First-principles data

Calculations on K2AgNiF6 (Fm-3m) with DFT (PBEsol) yield a magnetization M of 0.10 Bohr magnetons per atom.
Calculations on MnVO4 (Pmn21) (applied [100]–[001] shear of +4.5%) with hybrid DFT (HSE06) yield a magnetization M of 0.67 Bohr magnetons per atom.
Calculations on MnCdSb2S2 (Pm) with DFT-LDA yield a magnetization M of 0.33 Bohr magnetons per atom.
Calculations on Fe2CoNi5 (Pmmm) with DFT (r2SCAN) yield a magnetization M of 1.43 Bohr magnetons per atom.
With DFT (r2SCAN), we obtain for CaAg2V2O7 (I4/mmm) a magnetization M of 0.00 Bohr magnetons per atom.
Experiment gives unstrained Fe (Im-3m) a saturation moment per atom of 2.22 μB (ground state). Calculations on ferrite (iron) (+3% (001) biaxial strain) with DFT (PBE) yield a magnetization M of 2.23 Bohr magnetons per atom.
Calculations on TiCr2NbO8 (Cmmm) (constrained to the TiRu2NbO8 lattice) with DFT (PBEsol) yield a magnetization M of 0.42 Bohr magnetons per atom.
Calculations on W3VS8 (P-6m2) (-2.25% (0001) biaxial strain) with DFT (r2SCAN) yield a magnetization M of 0.08 Bohr magnetons per atom.
With DFT (PBEsol), we obtain for nickel orthotitanate (Fd-3m) a magnetization M of 0.57 Bohr magnetons per atom.
Calculations on CrRbO2 (R-3m) (external pressure of 10 GPa) with DFT (PBEsol) yield a magnetization M of 0.73 Bohr magnetons per atom.
With PBE+U, we obtain for BaCr2Mo2O11 (R-3m) a magnetization M of 0.00 Bohr magnetons per atom.
Calculations on Ca2InCrO5 (Ima2) with PBE+U yield a magnetization M of 0.00 Bohr magnetons per atom.
Calculations on HfZrMo2O8 (C222) with DFT (r2SCAN) yield a magnetization M of 0.33 Bohr magnetons per atom.
With PBE+D3(BJ), we obtain for Sr3Co2O5Cl2 (I4/mmm) (+1.5% strain applied along the [110] axis) (remark: doubtful) a magnetization M of 0.32 Bohr magnetons per atom.
Calculations on Cs3FeCo2F9 (P63/mmc) with DFT (r2SCAN) yield a magnetization M of 0.67 Bohr magnetons per atom.
Calculations on Ti3V3Sn5 (P63/mmc) with DFT (PBE) yield a magnetization M of 0.00 Bohr magnetons per atom.